First-principles data

VASP (PBEsol with hybrid band edges) run on GaSb, doped with 10^17.4 cm⁻³ Sn, grown at 600 °C with anion share 0.5 (remark: in holes, at the solubility limit) finished: log10 of the doping limit in cm⁻³ = 19.37
VASP (PBEsol with hybrid band edges) run on 10^19.75 cm⁻³ Ga-doped Si after growth at 1200 °C in 10^−1 bar of hydrogen followed by an anneal at 300 °C (remark: in holes, at the solubility limit) finished: log10 of the doping limit in cm⁻³ = 20.04
Our DFT code (r2SCAN) run on lithium-doped SnSe with a dopant concentration of 10^19 cm⁻³, annealed at 275 °C after growth at 400 °C, an anion share of 1 and a hydrogen partial pressure of 10^−2.5 bar (remark: in holes, at the solubility limit) finished: log10 of the doping limit in cm⁻³ = 19.92
VASP (PBEsol with hybrid band edges) run on ZnTe, doped with 10^18.8 cm⁻³ P, grown at 1000 °C with anion share 0.3 (remark: in holes, at the solubility limit) finished: log10 of the doping limit in cm⁻³ = 19.30
VASP (PBEsol) run on 10^19.33 cm⁻³ Ga-doped Si–39 at.% Ge grown at a temperature of 450 °C (remark: in holes, at the solubility limit) finished: log10 of the doping limit in cm⁻³ = 19.74
VASP (PBEsol with hybrid band edges) run on SnSe:Na (30% SnS, [Na] = 10^18.57 cm⁻³, growth temperature 300 °C, anion share 1) (remark: in holes, at the solubility limit) finished: log10 of the doping limit in cm⁻³ = 19.51
Our DFT code (r2SCAN) run on 4H polytype of SiC containing 10^17.9 Al dopant atoms/cm³ after growth at 2200 °C with anion share 0.8 (remark: in holes, at the solubility limit) finished: log10 of the doping limit in cm⁻³ = 20.62
HSE (33% exact exchange) defect and phase energies with PBEsol corrections in mass action run on GaAs doped with carbon to 10^15.5 atoms/cm³ and grown at a temperature of 550 °C (anion share 0.42) (remark: in holes, at the solubility limit) finished: log10 of the doping limit in cm⁻³ = 10.43
Our DFT code (r2SCAN) run on BP with Be impurities at 10^18.95 cm⁻³, grown at 1100 °C under conditions corresponding to 0.15 on a scale from anion-poor (0) to anion-rich (1) (remark: in holes, at the solubility limit) finished: log10 of the doping limit in cm⁻³ = 19.44
VASP (PBEsol with hybrid band edges) run on MoS2, doped with 10^19.8 cm⁻³ Nb, grown at 1100 °C with anion share 0.76 (remark: in holes, at the solubility limit) finished: log10 of the doping limit in cm⁻³ = 20.08
VASP (PBEsol with hybrid band edges) run on WSe₂ with Nb impurities at 10^19.8 cm⁻³, grown at 1100 °C under conditions corresponding to 0.76 on a scale from anion-poor (0) to anion-rich (1) (remark: in holes, at the solubility limit) finished: log10 of the doping limit in cm⁻³ = 20.83
Our DFT code (r2SCAN) run on CuGaS₂ doped to 10^18 cm⁻³ with zinc and prepared at a growth temperature of 400 °C, a copper share of 1 and an anion share of 1 (remark: in holes, at the solubility limit) finished: log10 of the doping limit in cm⁻³ = 20.79
Our DFT code (r2SCAN) run on Ta- and Cl-doped WS₂ (N_Ta = 10^18 cm⁻³, N_Cl = 10^19.3 cm⁻³, T_growth = 650 °C, anion share = 0.3) (remark: in holes, at the solubility limit) finished: log10 of the doping limit in cm⁻³ = 0.6634
VASP (PBEsol) run on SnS with K impurities at 10^19.6 cm⁻³, grown at 550 °C under conditions corresponding to 1 on a scale from anion-poor (0) to anion-rich (1) (remark: in holes, at the solubility limit) finished: log10 of the doping limit in cm⁻³ = 20.06
HSE (33% exact exchange) defect energies in mass action run on SnO, doped with 10^17.5 cm⁻³ Li, grown at 400 °C with anion share 1 (remark: in holes, at the solubility limit) finished: log10 of the doping limit in cm⁻³ = 18.74
Our DFT code (r2SCAN) run on InP with Be impurities at 10^16.5 cm⁻³, grown at 1000 °C under conditions corresponding to 0.88 on a scale from anion-poor (0) to anion-rich (1) (remark: in holes, at the solubility limit) finished: log10 of the doping limit in cm⁻³ = 18.12
VASP (PBEsol) run on CuAlO2, doped with 10^20.7 cm⁻³ Mg, grown at 1100 °C with anion share 0.6 and copper share 0 and 10^−0.5 bar of hydrogen, annealed at 550 °C (remark: hydrogen from H2 or its compound with the anion, whichever gives it the lower chemical potential; in holes, at the solubility limit) finished: log10 of the doping limit in cm⁻³ = 20.67
VASP (PBEsol with hybrid band edges) run on WSe₂:Nb (15% MoSe₂, [Nb] = 10^20.67 cm⁻³, growth temperature 1075 °C, anion share 0.84) (remark: in holes, at the solubility limit) finished: log10 of the doping limit in cm⁻³ = 20.70
HSE06 defect energies with mass action run on MoS₂ incorporating 30% WS₂ and 10^20.7 niobium atoms per cm³, grown at 1100 °C with anion share 0.75 under a hydrogen pressure of 10^−4 bar and subsequently heat-treated at 675 °C (remark: hydrogen from H2 or its compound with the anion, whichever gives it the lower chemical potential; in holes, at the solubility limit) finished: log10 of the doping limit in cm⁻³ = 20.62
HSE (25% exact exchange in Si, 33% in Ge) defect energies in mass action run on Ge, doped with 10^20.47 cm⁻³ Ga, grown at 900 °C with 10^0 bar of hydrogen, annealed at 725 °C (remark: in holes, at the solubility limit) finished: log10 of the doping limit in cm⁻³ = 20.72
VASP (PBEsol with hybrid band edges) run on ZnTe, doped with 10^17.5 cm⁻³ As and 10^17 cm⁻³ Cl, grown at 450 °C with anion share 0.3 (remark: in holes, at the solubility limit) finished: log10 of the doping limit in cm⁻³ = 17.63
Our DFT code (r2SCAN) run on Si, doped with 10^18 cm⁻³ In and 10^19.8 cm⁻³ Sb, grown at 900 °C (remark: in holes, at the solubility limit) finished: log10 of the doping limit in cm⁻³ = 7.089
VASP (PBEsol with hybrid band edges) run on germanium with gallium and tin concentrations of 10^20.47 and 10^20.7 cm⁻³ respectively, grown at 900 °C under a hydrogen partial pressure of 10^0 bar and post-annealed at 725 °C (remark: in holes, at the solubility limit) finished: log10 of the doping limit in cm⁻³ = 20.67
VASP (PBEsol) run on magnesium-doped 4H-SiC with a doping concentration of 10^16.7 cm⁻³, grown at 1550 °C, an anion share of 1 and a hydrogen pressure of 10^−1 bar (remark: hydrogen from H2 or its compound with the anion, whichever gives it the lower chemical potential; in holes, at the solubility limit) finished: log10 of the doping limit in cm⁻³ = 14.98